Ru2Al3 (I4/mmm), Os2Al3-type structure, in tension along [110], other stresses relaxed
functional: DFT (PBEsol)
remark: past the first instability in r2SCAN
true tensile stress (at 10% tensile strain): 23.3 GPa
true tensile stress (at 12.5% tensile strain): 26.7 GPa
true tensile stress (at 15% tensile strain): 29.3 GPa
true tensile stress (at 17.5% tensile strain): 31.2 GPa
true tensile stress (at 20% tensile strain): 32.6 GPa
true tensile stress (at 22.5% tensile strain): 33.5 GPa

3C-GaP, As_Ga center, charge -1, spin 1/2, about C3v symmetry, nucleus: P with 4 Ga at 2.35 to 2.36 Å, 5.39 Å from the atom with the most spin, mean of 3 alike
functional: DD-PBE0 on HSE06 geometries
remark: a mean over unlike nuclei or directions; the isotropic part lacks core polarization
isotropic ³¹P hyperfine coupling a: 52.8 MHz
axial ³¹P hyperfine coupling b (A∥ = a + 2b): 3.10 MHz

alpha-Al2O3 (#167), H_i-Mg_Al, spin magnetic moments of 1 and 0 μB in charge states -1 and -2, respectively, metastable in charge state -1
functional: DD-r²SCAN
remark: one charge is never the lowest (negative U); the pair isn't bound at some charges
mass-weighted displacement ΔQ between the charge states (-1/-2): 2.70 amu^½ Å
largest displacement of an atom between the charge states (-1/-2): 0.31 Å

clean (110) facet of RuO2, ordered monolayer of the amine C8H19N (R-NH2 → RNH2*, R = octyl), areal density 2.55 nm⁻², 1-molecule supercell
functional: r²SCAN+rVV10 on rev-vdW-DF2 geometries
remark: not checked against measurements; r2SCAN+rVV10's magnetism here may be an artefact
work function of the uncoated surface: 5.60 eV

(2×1)-reconstructed bare diamond(100) surface with unbuckled dimers, surface C atom (bonded to 3 C, and to O of the adsorbate; 0.1 Å above the adsorbate-free surface's top heavy atom) beside intact adsorbed acetylacetone (enol), at a coverage of 0.99/nm²
functional: r²SCAN+rVV10
remark: at best metastable, as a reacted form is lower
shortest bond length C-C: 1.51 Å
longest bond length C-C: 1.65 Å
bond length C-O (to the adsorbate): 1.43 Å

wurtzite GaN (P63mc), Ca on Ga's site next to Sc on Ga's site, charge 0, spin 1/2, about C1 symmetry, nucleus: Ga with 4 N at 1.92 to 1.96 Å, 1.96 Å from the atom with the most spin, the higher in isotropic coupling's size of 2 such
functional: HSE06 hybrid DFT
remark: the isotropic part lacks core polarization
principal ⁶⁹Ga hyperfine value (smallest in size): -93.4 MHz
principal ⁶⁹Ga hyperfine value (middle in size): -96.2 MHz
principal ⁶⁹Ga hyperfine value (largest in size): -98.3 MHz

In-Ga-Zn oxide (amorphous, 3:2:1 metal atomic ratio), O atom (neighbours In at 2.16 Å (which has 6 O), In at 2.16 Å (5 O), In at 2.18 Å (5 O), In at 2.24 Å (6 O)), defect-free quenched configuration #7, spectral broadening 1 eV, measured ZnO peak used as the energy calibration standard
functional: LAK with a full core hole on r²SCAN geometries
remark: such values missed their lab check; a learned potential made the glass
onset of the O K-edge absorption (where the cross-section reaches 0.25 Mb): 531.88 eV
centroid of the O K-edge absorption (over 528 to 548 eV): 537.88 eV
peak energy of the O K-edge absorption (1st of 2 peaks): 533.5 eV
peak energy of the O K-edge absorption (2nd of 2 peaks): 537.4 eV

non-crystalline TiSi2O6, one Kr atom, deepest energy well in a single cell, centered 3.05 Å from the closest atom of the undisturbed matrix, with a closest contact of 3.16 Å between Kr and O
functional: PBE0-D3(BJ) on r²SCAN+rVV10 geometries
remark: not checked against measurements; a learned potential made the glass
solution energy (from the free gas, negative if bound): -0.26 eV

α-quartz SiO2(0001) carrying 9.7 F per nm², etch step (*O)SiF3 + Cl(g) → *O• + SiClF3(g) (Cl• breaking the last Si-O back bond, from the Si side; once the site has reacted with 1 HF), A = 1.44 nm² per surface cell
functional: rev-vdW-DF2//r²SCAN+rVV10
remark: not checked against measurements
desorption energy of the gaseous product: 0.35 eV

non-crystalline Al2O3 layer over a non-crystalline InGaZnO4 underlayer, added N atom (bonded to 1 N at 1.35 Å, 1 Al at 2.01 Å, 1 Zn at 2.03 Å and 1 In at 2.18 Å; 0.1 Å into the amorphous InGaZnO4 from the interface) at an O vacancy with 2 N in place of 2 O beside it (charge +3; spin moment 1 μB; 0.5 Å into the amorphous Al2O3 from the interface) in a stack
functional: HSE06 ΔSCF
remark: atoms' shifts narrowly missed their lab check; one small model of the interface; the mean of any spin-split line; includes a wider rearrangement of the stack; an unsure alignment; atoms move off their sites
core-level N 1s binding energy (from the valence band maximum of amorphous InGaZnO4, calibrated to one measured line): 396.29 eV

titanium interstitial in amorphous Ir45Ta55, starting positions at the largest voids, after relaxation, mean over sites
functional: r2SCAN meta-GGA
remark: a learned potential made the glass
Bader charge of Ti (at rest): 1.20 e
Bader volume of Ti (at rest): 10.0 Å³
magnetic moment of Ti (at rest): 0 μB
distance from Ti to its nearest atom (at rest): 2.45 Å

monoclinic HfO2, Sc_Hf-Lu_Hf, charge -1, spin 1/2, about C1 symmetry, nucleus: O with 1 Sc at 2.10 Å, 1 Hf at 2.20 Å and 1 Lu at 2.24 Å, with the most spin
functional: DD-PBE0 on HSE06 geometries
remark: this charge is never the stable one
isotropic ¹⁷O hyperfine coupling a: -40.3 MHz
axial ¹⁷O hyperfine coupling b (A∥ = a + 2b): -122 MHz
quadrupole coupling eQVzz/h of ¹⁷O: -14.9 MHz
net spin on the atom (in its Voronoi cell): 0.829 electrons

amorphous GaZnO_x (Ga/Zn = 1/1), Zn atom (bonded to 4 O; 3.49 Å from the defect) at an O vacancy holding one H (charge -1; as H on metal; the missing O was bonded to 2 Ga and 2 Zn; nearest metals Ga at 1.1 Å, Ga at 1.7 Å, Zn at 2.3 Å, Zn at 2.4 Å and Zn at 3.5 Å)
functional: r2SCAN meta-GGA
remark: not checked against measurements; a learned potential made the glass; metals trap two of the electrons; without the cell's charged background, about 0.2 eV higher per unit of positive charge; with the core hole its sign may differ
initial-state Zn 1s binding-energy shift (relative to its element's mean in the defect-free film): -0.36 eV
initial-state Zn 1s binding-energy shift (relative to the same atom without the defect): -0.03 eV

β-Si3N4, Pb_Si center, direction-averaged value for charge-neutral defects
functional: PBEsol (partly with r²SCAN force constants) + T-matrix and Boltzmann transport
remark: the same calculation in r2SCAN missed its lab check; this method makes the pure crystal's conductivity far too high
lattice thermal conductivity at 300 K (1e17 defects/cm³): 162 W/(m K)
lattice thermal conductivity at 300 K (1e18 defects/cm³): 152 W/(m K)
lattice thermal conductivity at 300 K (1e19 defects/cm³): 112 W/(m K)
lattice thermal conductivity at 300 K (1e20 defects/cm³): 45.5 W/(m K)

HCl-induced aluminum–oxygen bond cleavage in [Al(OH)3–OSi(OH)3]⁻ (a molecular model of aluminum silicate) in aqueous medium, 3 more waters included explicitly, 1 mol dm⁻³ etchant with its components already associated, metal first takes up the new ligand
functional: ωB97M-V/SMD//B3LYP-D4
remark: this method missed its lab check; the metal has fewer neighbors than in many solids, so may react far more easily than its film; the metal may hold too few waters; ωB97M-V's barriers on metals are below measured ones; forms with a further bridge, which can be much lower, were left out
gas-phase electronic part of the Gibbs energy barrier at 25 °C: 28.2 kJ/mol
continuum solvation part of the Gibbs energy barrier at 25 °C: 24.6 kJ/mol
zero-point part of the Gibbs energy barrier at 25 °C: -2.7 kJ/mol
thermal enthalpy part of the Gibbs energy barrier at 25 °C: 0.0 kJ/mol
entropic (-TΔS) part of the Gibbs energy barrier at 25 °C: -0.6 kJ/mol

TiSi (#62), Co_i center
functional: r2SCAN meta-GGA
Bader charge of Co: -1.05 e
magnetic moment of Co: 0 μB
relaxation volume: 13.3 Å³
shortest Co-Ti distance: 2.24 Å
shortest Co-Si distance: 2.30 Å

otherwise bare Si(001)-2×1, band of the Si-Cl stretch of Cl bonded to Si (one mode per cell) at the reacting site before the step Cl* + H* → HCl(g) (at the two atoms of one dimer (Si-Cl and C-H)), A_cell = 2.4 nm²
functional: r²SCAN+rVV10
mean length of the stretching bonds: 2.072 Å
Cartesian force constant between the bond's two atoms (along the bond): 13.5 eV/Å²
share of the named motion in the band: 72 %

the gas-phase ion-pair formation e⁻ + P(NMe2)2 → P(NMe2)⁻ + NMe2⁺ (rearranged) + e⁻
functional: CCSD(T)//ωB97X-D3(BJ)
remark: not checked against measurements
thermochemical threshold energy at 0 K: 7.86 eV

In-Ga-Zn oxide (amorphous, 2:3:1 metal atomic ratio), Ga atom (bonded to 4 O at 1.83 to 1.87 Å), defect-free, melt-quenched sample 6
functional: r²SCAN with semicore states
remark: such values missed their lab check; a learned potential made the glass
quadrupole coupling C_Q of ⁷¹Ga: 8.0 MHz

MoN (#62), vacancy-mediated migration of In, on the Mo site, paired with a V_Mo, axes b < c < a, rich limits from the pure elements or spontaneous vacancy formation, competing phases ignored
functional: RPBE on r²SCAN geometries
remark: the same calculation in r2SCAN missed its lab check; the perfect host can distort, which makes this less sure; a structure wasn't relaxed in its final electronic state; diffusion in real samples may be far faster
activation energy of diffusion with equilibrium vacancies (Mo-rich): 2.76 eV
activation energy of diffusion with equilibrium vacancies (N-rich): 2.32 eV

monoclinic ZrO2 (#14), Ta_Zr-Al_Zr, charge 0, atom: Ta with 7 O at 1.94 to 2.29 Å, part of the defect
functional: r2SCAN meta-GGA
Bader charge of Ta (ground state): 2.92 e

ceria (CeO2) (Fm-3m), Cu replacing Ce
functional: r2SCAN meta-GGA
remark: this charge state isn't settled
distance from the Cu atom to its nearest neighbour, O (charge +5): 1.84 Å
displacement of the Cu atom from the lattice site (charge +5): 1.14 Å
distance from the Cu atom to its nearest neighbour, O (charge +2): 1.83 Å
displacement of the Cu atom from the lattice site (charge +2): 1.12 Å
distance from the Cu atom to its nearest neighbour, O (charge -1): 1.84 Å
displacement of the Cu atom from the lattice site (charge -1): 1.12 Å

GeAsSe (Pnna), interstitial Ag
functional: DD-RSH-CAM
remark: this charge state isn't settled
distance from the Ag atom to its nearest neighbour, Se (charge +1): 2.57 Å
distance from the Ag atom to its nearest neighbour, Se (charge -1): 2.57 Å
distance from the Ag atom to its nearest neighbour, Se (charge -2): 2.56 Å

non-crystalline HfO2 layer over a non-crystalline In2O3 underlayer, In atom (bonded to 4 O at 2.04 to 2.12 Å and 1 F at 2.21 Å; bonded to the added F; 0.7 Å into the amorphous HfO2 from the interface) at an O vacancy with added F (charge +1; 2.3 Å into the amorphous HfO2 from the interface) in a stack
functional: r²SCAN ΔSCF on HSE06 geometries
remark: atoms' shifts narrowly missed their lab check; one small model of the interface; includes this model's interface dipole
core-level In 3d binding-energy shift (relative to the mean line inside the amorphous In2O3 without the defect): 0.39 eV

amorphous In-Ga-Zn oxide (In:Ga:Zn = 3:1:2), Ga atom (neighbours O at 1.85, 1.94, 1.97, 1.99 and 2.04 Å; nearest metal Ga at 2.84 Å; 4.25 Å from the defect) at an O vacancy with one H 3.6 Å away (charge 0; as H on metal; the missing O was bonded to 3 In and 1 Ga; the metals nearest to the vacant site are Zn at 1.7 Å, Ga at 1.8 Å, In at 2.5 Å, Zn at 2.9 Å and Zn at 3.5 Å)
functional: r2SCAN meta-GGA
remark: a learned potential made the glass; this form is never the stable one in HSE06
net s spin on the atom (in its PAW sphere): 0.003 electrons
net p spin on the atom (in its PAW sphere): 0.002 electrons
net d spin on the atom (in its PAW sphere): 0.000 electrons

Si vacancy with added 3 H near the interface of pseudomorphic Si0.75Ge0.25 on Si(001), 3.4 Å on the silicon side of interface no. 1
functional: HSE06 hybrid DFT
remark: one site in one model
net spin moment (charge state +1): 0.00 μB

ordered Mg0.5Zn0.5O (#26), Cr_Zn center, ordered compound, μi set to the pure elements
functional: HSE06 hybrid DFT
remark: a hybrid suits this metal reservoir poorly; not checked against measurements
formation energy with Fermi level in mid gap: -0.96 eV
most stable charge with Fermi level in mid gap: 1 e
formation energy with Fermi level at valence band top (charge +2): -4.57 eV
formation energy with Fermi level at valence band top (charge +1): -2.90 eV
formation energy with Fermi level at valence band top (charge 0): 0.42 eV

amorphous In-Ga oxide (In:Ga = 2:1), hydroxyl's O at interstitial H (charge +1)
functional: LAK with a full core hole on r²SCAN geometries
remark: such values missed their lab check; a learned potential made the glass; some sites include a lasting rearrangement of the glass
onset of the O K-edge absorption (where the cross-section reaches 0.25 Mb, with 1 eV broadening, calibrated to ZnO's measured peak, mean over 33 sites): 533.49 eV
onset of the O K-edge absorption (where the cross-section reaches 0.25 Mb, with 1 eV broadening, calibrated to ZnO's measured peak, lowest of 33 sites): 532.62 eV
onset of the O K-edge absorption (where the cross-section reaches 0.25 Mb, with 1 eV broadening, calibrated to ZnO's measured peak, highest of 33 sites): 534.48 eV
scatter (1σ) of the onset of the O K-edge absorption (over 33 sites): 0.43 eV
onset of the O K-edge absorption (where the cross-section reaches 0.25 Mb, with 1 eV broadening, calibrated to ZnO's measured peak, mean over the 7 sites where it's bonded to 2 In): 532.99 eV
onset of the O K-edge absorption (where the cross-section reaches 0.25 Mb, with 1 eV broadening, calibrated to ZnO's measured peak, mean over the 4 sites where it's bonded to 2 In and 1 Ga): 533.50 eV

Al at the coherent interface of Ir(111) with Ru(0001), one solute atom per 0.77 nm², matched at 1:1 surface cells, rotated by 0°, Ru strained by 0.5% and 0.5%
functional: r2SCAN meta-GGA
remark: not checked against measurements; an idealized interface, with no sites tried inside the Ru
segregation energy from a substitutional site in bulk Ir (negative if bound) (most stable site): 0.05 eV

fluorinated bixbyite Y2O3(111) with 3.1 F/nm², ligand transfer F* + SiCl2(CH3)2 → Cl* + SiFCl(CH3)2, which hands Cl to a top Y atom (originally bonded to 3 O and 3 F), A = 1.94 nm² per surface cell
functional: HSE06-D3(BJ)//r²SCAN+rVV10
remark: not checked against measurements; the reagent may bind far more strongly at the surface's O
adsorption energy before reaction (negative if bound): -0.96 eV

TiAlN2 (#141), Br_i center, Br_N plus the kicked-out N atom, p_Br2 = 1 bar, competing compounds not considered
functional: r²SCAN+rVV10 on rescaled r²SCAN geometries
remark: not checked against measurements; the small cell strains the interstitial, raising its energy
log10 of the solubility in Br atoms per host atom (100 °C): -139.2
log10 of the solubility in Br atoms per host atom (400 °C): -79.4
log10 of the solubility in Br atoms per host atom (800 °C): -51.6

a-InGaZnO4 at a low density of 5.24 g/cm³, O atom (bonded to 2 In and 1 Ga; to 3 In and 1 Ga without the defect; 2.87 Å from the defect) at an O vacancy with one H 3.9 Å away (charge -1; as H on metal; the missing O was bonded to 2 In and 1 Ga; the metals nearest to the vacant site are In at 1.6 Å, In at 2.0 Å, In at 2.9 Å, In at 3.5 Å and Ga at 3.5 Å)
functional: r2SCAN meta-GGA
remark: such values missed their lab check; a learned potential made the glass; metals trap two of the electrons, and in HSE06 such forms are almost never as stable as charge +1
quadrupole coupling C_Q of ¹⁷O: 4.43 MHz
field-gradient asymmetry η: 0.30